| Compound | System | Method | Remark | Result |
|---|---|---|---|---|
| bare TiO2 anatase (101) surface | Si atom (bonded to 3 H and N) of intact adsorbed SiH3(NiPr2), coverage 0.86 per nm² | PBEsol ΔSCF on r²SCAN+rVV10 geometries | not checked against measurements | Si 2p3/2 binding energy shift relative to Si bonded to 3 H and N in gas-phase SiH3(NiPr2) -0.21 eV |
| MgO in the rock-salt structure with Be occupying 8 of the 16 Mg sites in the cell | lowest arrangement found, stress-free | DFT-PBEsol | not checked against measurements; the rock-salt cell is probably only metastable; the rock-salt cell is far from its ideal form | total energy referenced to 0.5 NaCl-type MgO plus 0.5 wurtzite-type BeO 282.0 meV per formula unit |
| La2Si2O7 with an amorphous structure | reaction La-O + HBr → La-Br + H-O of one molecule with one La-O bond, at one 2.41 Å bond picked for a low transition state, with the attacked La bonded to 7 O, and the leaving O to 1 Si and 2 La at angles of 97° and 121° to the bond | r²SCAN+rVV10 | this method missed its lab check on reaction energies; a learned potential made the glass; other bonds change too; the search is unsure in glasses with a metal; the molecule falls apart with no barrier; the attacked bond doesn't fully break | ΔG_rxn (25 °C, each gas at 1 bar) -0.82 eV; ΔG_rxn (400 °C, each gas at 1 bar) -0.24 eV; ΔG_rxn (900 °C, each gas at 1 bar) 0.50 eV |
| the reaction AlH2I* → AlH2* + I* on Al/Cu-terminated θ-CuAl2(101) | - | optB88-vdW//rev-vdW-DF2 | this method puts whole depositions too far uphill | energy change of the surface reaction, each species adsorbed on its own -0.10 eV |
| planar-constrained hexagonal h-AlN with 8.33% of the cations replaced by In and 8.33% by Lu | stress-free, one quasi-random Al40In4Lu4N48 cell | r²SCAN+rVV10 | not checked against measurements | total energy relative to the wurtzite structure 252.8 meV per formula unit |
| CH2CHCH2/NiSi2(111) (Si termination, CH3 precoverage 5.2 nm⁻²) | 1.15 nm² cell | r²SCAN+rVV10//rev-vdW-DF2 | the same calculation in rev-vdW-DF2 missed its lab check on clean surfaces | formation energy ΔEf with respect to gaseous CH4 and H2 2.90 eV; change in adsorption energy relative to the clean surface (positive = weaker binding) 0.48 eV |
| m-zirconium dioxide | fluorine–gallium defect pair (F_O–Ga_Zr), charge -2, on the O site with 3 Zr at 2.05 to 2.16 Å | DFT-r2SCAN | - | Bader charge on a single O atom at 3.6 Å from the defect centre, the lower of 2 distinct values there -1.37 e; mean net Bader charge of 2 oxygen atoms located 3.6 Å from the center of the defect (algebraically higher of 2 site types there) -1.31 e; Bader effective charge of an individual Zr atom at a distance of 4.0 Å from the defect center 2.63 e |
| Mg-substituted polar orthorhombic HfO2 with Mg on 3.12% of cation sites, having compensating vacancies on 1.56% and uncompensated vacancies on 3.12% of its O sites | stress-free, one quasi-random Hf31MgO61 cell | DFT-r2SCAN | not checked against measurements | average low-frequency dielectric constant at constant strain 21.6; mean electronic dielectric constant 4.96; static relative permittivity εr along the long axis a at constant strain 19.1; κ along b (static, fixed strain) 23.0; static k value along the polar c axis at fixed strain 22.7 |
| interstitial O near the a-ZrO2/a-Al2O3 interface | 5.1 Å into the amorphous Al2O3 from interface 2, bonded to 2 O at charge +2, bonded to 3 Al at charge -2 | DFT-r2SCAN | one site in one model; shallow levels aren't counted; the defect moves or rebonds away from this site; its depth differs with its charge | stable charge state at the a-ZrO2 VBM 2 e; q(EF = E_CBM), a-ZrO2 -2 e |
| reaction Si(NH2)3-SiH3 + OH⁻ in water that cleaves the Si-Si bond (cluster model of Si-rich nitride) | 3 further explicit waters, etchant at 1 mol/L, associative path | ωB97M-V/C-PCM//B3LYP-D4 | this method missed its lab check | ΔGRC relative to isolated reactants (T = 25 °C) 37.8 kJ/mol; free energy of the Si–O bond-forming transition state TS1 relative to the isolated reactants at 25 °C 58.4 kJ/mol; Gibbs free energy of the first intermediate (adduct) relative to the separated reactants at 25 °C 22.4 kJ/mol; Gibbs energy change from the separated reactants to transition state 2 (Si–Si bond scission) at 25 °C 30.1 kJ/mol; G(INT2) − G(separated reactants) at 25 °C (bond broken, new group on the center) -19.9 kJ/mol; Gibbs free energy change at 25 °C from the isolated reactants to the third transition state (transfer of hydrogen) -7.7 kJ/mol |
| excess Co atom in non-crystalline Hf2Si2O5N2 | charge +3, Fermi level at mid-gap, mean over cells' lowest sites | r²SCAN+rVV10 on r²SCAN geometries | not checked against measurements; a learned potential made the glass; charge or spin leaves the guest in some cells | insertion energy relative to bulk Co 2.81 eV; incorporation energy relative to an isolated Co atom -2.09 eV |
| gaseous FeCp(NH2) | name: amido(cyclopentadienyl)iron | binary-encounter-Bethe (BEB) theory on G0W0 levels//ωB97X-D3(BJ) | not checked against measurements | σ_ion (total, electron impact, 8 eV) 0.0275 Å²; σ_ion (total, electron impact, 10 eV) 0.652 Å²; σ_ion (total, electron impact, 12 eV) 1.66 Å²; σ_ion (total, electron impact, 15 eV) 3.64 Å²; σ_ion (total, electron impact, 20 eV) 7.38 Å²; σ_ion (total, electron impact, 30 eV) 12.9 Å² |
| a single Al adatom on monolayer 1T-HfS2 | - | transition-state theory on HSE06//r²SCAN+rVV10 with r²SCAN+rVV10's prefactor | the same calculation in r2SCAN+rVV10 missed its lab check on barriers; the program warned about an electronic state; may depend on the cell and k-mesh | hopping rate per path in the easiest direction at 25 °C 1.2e+10 s⁻¹; hopping rate per path in the easiest direction at 100 °C 3.6e+10 s⁻¹; hopping rate per path in the easiest direction at 250 °C 1.3e+11 s⁻¹ |
| perovskite BaTiO3 with 4 La for Ba and 4 Al for Ti in 8 formula units | one quasi-random cell, stress-free, space group Cc, pseudocubic axes a ≤ b ≤ c, single domain at 0 K and fixed strain | DFT (LDA) | the same calculation in r2SCAN+rVV10 missed its lab check | lowest principal static k-value 49.6; principal static dielectric constant ε2 (ε1 ≤ ε2 ≤ ε3) 54.7; static relative permittivity εr (maximum principal value) 81.9 |
| perovskite BaZrO3 with 2 substitutional Ta_Zr and 1 V_Ba in 8 formula units | lowest arrangement found, stress-free, space group R-3m | DFT-PBEsol | not checked against measurements | lowest Γ-point optical phonon frequency (39-atom cell, no LO-TO splitting) 58 cm⁻¹; max. optical phonon freq. at Γ (39-atom cell, no NAC) 824 cm⁻¹ |
| gaseous CoF2 | name: cobalt difluoride | binary-encounter-Bethe (BEB) theory on G0W0 levels//ωB97X-D3(BJ) | not checked against measurements | ionization rate constant Kiz for Maxwellian electrons at Te = 2 eV 3.5e-17 m³/s; ionization rate constant Kiz for Maxwellian electrons at Te = 3 eV 4.5e-16 m³/s; ionization rate constant Kiz for Maxwellian electrons at Te = 5 eV 4.2e-15 m³/s; ionization rate constant Kiz for Maxwellian electrons at Te = 10 eV 2.8e-14 m³/s |